Simulation summary

Sr2HfRuO6 in I4/m, no. 87 / r2SCAN / net spin moment 0.20 Bohr magnetons per atom
Fe2AlO4 spinel in Fd-3m, no. 227 / AM05 / net spin moment 1.29 Bohr magnetons per atom
Fe2CoPt5 in P4/mmm, no. 123, on the lattice of Fe2CoNi5 / r2SCAN+rVV10 / net spin moment 1.12 Bohr magnetons per atom
Mg2LaNi9 in R-3m, no. 166, -0.5% biaxial strain in the (0001) plane / optB88-vdW (remark: doubtful) / net spin moment 0.13 Bohr magnetons per atom
Na4Li2VO5 in Cmcm, no. 63 / PBE+U / net spin moment 0.08 Bohr magnetons per atom
LiMg6CrO8 in P4/mmm, no. 123 / r2SCAN / net spin moment 0.19 Bohr magnetons per atom
WV3Se7Te in P3m1 / LDA / net spin moment 0.16 Bohr magnetons per atom
Fe5Pt2Ni3 in P2/m, no. 10, at 12 GPa / PBE / net spin moment 1.55 Bohr magnetons per atom
rhombohedral Cr2S3 in R-3, no. 148 / r2SCAN / net spin moment 0.00 Bohr magnetons per atom
MnVOF5 in P31, no. 144 / PBE+U / net spin moment 0.62 Bohr magnetons per atom
CoAl in R-3m, +1% biaxial strain in the (0001) plane / r2SCAN+rVV10 / net spin moment 0.84 Bohr magnetons per atom
Ba3TaTi2O9 in P4/mmm, no. 123, +2% uniaxial strain along [110], other dimensions held / PBE (remark: doubtful) / net spin moment 0.04 Bohr magnetons per atom
κ-Fe3AlC in Pm-3m / PBE / net spin moment 0.58 Bohr magnetons per atom
Sn2FeNbO6 in P4/mmm / PBE (remark: not the ground state) / net spin moment 0.37 Bohr magnetons per atom
La2ScFeO6 in P4/mmm, no. 123, at 6 GPa / PBE / net spin moment 0.22 Bohr magnetons per atom
K2Co2P2O9 in P-1 / PBE+U / net spin moment 0.00 Bohr magnetons per atom
TiTaO4 in P-421m, no. 113, -1.5% biaxial strain in the (001) plane / PBEsol / net spin moment 0.15 Bohr magnetons per atom
Pb2RuNbO6 in I4/m, no. 87 / PBE / net spin moment 0.10 Bohr magnetons per atom
VSiO4 in I41md / AM05 / net spin moment 0.17 Bohr magnetons per atom
MnCoPtPd in Pmm2, no. 25, -1.5% uniaxial strain along [100], other dimensions held / PBEsol / net spin moment 0.00 Bohr magnetons per atom
GdNi9Si4 in I4/mcm / PBE+U / net spin moment 0.52 Bohr magnetons per atom
CrMnAs2 in Pnnm / r2SCAN / net spin moment 1.49 Bohr magnetons per atom
Ni2H in R-3m, no. 166, +0.5% uniaxial strain along [0001] / LDA / net spin moment 0.12 Bohr magnetons per atom
Sr3HfMn2O9 in P4mm, no. 99, -2.25% biaxial strain in the (001) plane / r2SCAN+rVV10 / net spin moment 0.00 Bohr magnetons per atom
CoPtNi2 in C2/m, no. 12 / PBE / net spin moment 0.87 Bohr magnetons per atom
NiCl2 in Fm-3m, no. 225 / vdW-DF-cx / net spin moment 0.67 Bohr magnetons per atom
VTaO4 in I-4m2, no. 119, spins alternating (101) planes / r2SCAN / net spin moment 0.00 Bohr magnetons per atom
NbZr2TiO8 in P-4m2 / r2SCAN / net spin moment 0.04 Bohr magnetons per atom
Ag2MnO2F in P-3m1 / PBE+U / net spin moment 0.66 Bohr magnetons per atom
Mn2BiBr in R3m / rev-vdW-DF2 / net spin moment 0.07 Bohr magnetons per atom
TaNb2MoCo8 in P3m1, no. 156 / PBE / net spin moment 0.48 Bohr magnetons per atom
RbScV2O7 in P2/c, no. 13 / r2SCAN / net spin moment 0.00 Bohr magnetons per atom